Simulation summary

* Hf1 Ir2 Sc2 (P-3m1), neutral boron interstitial defect, 45-atom cell: PBEsol density of states within about 0.4 eV of the Fermi energy 0.586 states/eV per atom
* Cu2 Te1 (C2/m), neutral copper monovacancy (9-fold site), 24-atom cell, Te-rich: rVV10 formation enthalpy 0.18 eV
* S8 Se2 Ta2 W3 (Cm): BEEF-vdW (remark: doubtful: it includes the strain energy of another functional's geometry) formation energy -0.86 eV atom⁻¹
* Lu2 O5 Si1 (P2_1/c), lutetium-site sodium (site 2 of 2), 1 in 8: r2SCAN+D3(BJ) total spin magnetic moment of the cell 2 μB, largest single-site spin moment (m_max) 0.464 μB
* Ag1 Au1 La4 Si4 (Cm): HSE06 (remark: doubtful: it includes the strain energy of another functional's geometry) formation energy -0.77 eV atom⁻¹
* Br4 Ca1 Na2 (C2/m): HSE06+BSE lowest direct exciton binding energy 0.675 eV, lowest bright exciton energy 4.838 eV, n_BSE(589 nm) 1.891
* PtBi2Se (R-3m), (11-20) surface, 7.9 Å film: TM (remark: doubtful: it includes the strain energy of another functional's geometry) specific surface energy 0.70 J/m2
* P1 Pt5 Sn1 (P4/mmm): r2SCAN density of states within about 0.4 eV of the Fermi energy 0.349 states/eV per atom
* Cs2TcBr4I2 (I4/mmm): MS-PBEl (remark: doubtful: it includes the strain energy of another functional's geometry) formation energy -0.91 eV atom⁻¹
* Hf1 N6 Ti1 Zr4 (P4mm), nitrogen-site selenium (site 6 of 6), 1 in 24: PBEsol ΔE_sub 4.81 eV
* Li2NiO2 (P-3m1): LAK largest single-site spin moment (m_max) 1.655 μB
* Au1 Ba4 Ga1 (P4/mmm), barium-site lanthanum (next to 5 Ba and 4 Ga), 1 in 16: AM05 (remark: doubtful: it includes the strain energy of another functional's geometry) ΔE_sub 0.06 eV